r2SCAN predicts that the R3m phase of InGaZnO4 with tin impurities occupying 4% of the zinc lattice sites (4.9×10²⁰ per cm³) (Ga and Zn ordered into separate layers, periodic impurities in the neutral charge state, lattice vectors from r2SCAN before doping, SOC off) (remark: not checked against measurements) has a free electrons per dopant of 2.

r2SCAN predicts that MgZnO2 (Pmc21) with 12.5% of the Zn sites occupied by Ce (2.6×10²¹ cm⁻³) (ordered-alloy model without spin-orbit coupling, periodic arrangement of neutral dopant atoms, undoped bulk r2SCAN cell dimensions) (remark: not checked against measurements; one dopant per cell can't show mixed charge states; dopant states pin the Fermi level, so the carrier count is an estimate) has a free electrons per dopant of 0.75.

TASK on r2SCAN geometries predicts that wz-CdSe (P6_3mc) with Al substituting on 6.25% of the Cd sites, 1.1×10²¹ cm⁻³ (neutral dopants in a periodic supercell, lattice constants fixed at the undoped r2SCAN+rVV10 values, without SOC) (remark: not checked against measurements) has a free electrons per dopant of 1.

TASK on r2SCAN geometries gives AlP (F-43m) with Ge on 1.56% of the Al sites (3.8×10²⁰ cm⁻³) (periodic array of neutral dopants, at the undoped r2SCAN lattice, no spin-orbit coupling) (remark: not checked against measurements; one dopant per cell can't show mixed charge states; dopant states pin the Fermi level, so the carrier count is an estimate) a free electrons per dopant of 0.23.